DFT-PBE gives polycrystalline Ag containing 0.12% Sb (grain size 80 nm, Σ5(100) twist boundaries) a segregation energy E<sub>seg</sub> of -0.0260 eV.